Mn2Fe3Ga3 [C2/m], (11-1) surface | DFT (r2SCAN) | surface formation energy 1.4 J m-2
Zr5Hg2In [I4/mmm], (001) surface | DFT (r2SCAN) | surface formation energy 1.5 J m-2
triclinic Ag₈Ga₈S₈Se₇Te [No. 1], (1̄11) surface plane | DFT (r2SCAN) | surface formation energy 0.4 J m-2
rhombohedral Nd₄O₁₄SnTi₃ [No. 166], (112̄0) surface plane | DFT (r2SCAN) | surface formation energy 1.2 J m-2
Cs8Hg7CrH8F48 [Cm], (110) surface | DFT (r2SCAN) | surface formation energy 0.2 J m-2
hexagonal AlNZr₂ [No. 194], (202̄1) surface plane | r2SCAN+rVV10 | surface formation energy 2.0 J m-2
lapieite (CuNiS₃Sb), (001) surface plane, no spin | DFT (r2SCAN) | surface formation energy 0.3 J m-2
YPd2O4 [I41/a], (112) surface | DFT (r2SCAN) | surface formation energy 1.7 J m-2
UPtZn [Pnma], (102) surface | DFT (r2SCAN) | surface formation energy 1.4 J m-2
rhombohedral La₃NiPt [No. 146], (101̄1) surface plane, no spin | DFT (r2SCAN) | surface formation energy 0.8 J m-2
monoclinic Cd₂Mg₂SeTe₃ [No. 8], (113̄) surface plane | r2SCAN+rVV10 | surface formation energy 0.4 J m-2
hexagonal Al₄C₄Ge [No. 186], (202̄1) surface plane | DFT (r2SCAN) (remark: may be polar) | surface formation energy 2.0 J m-2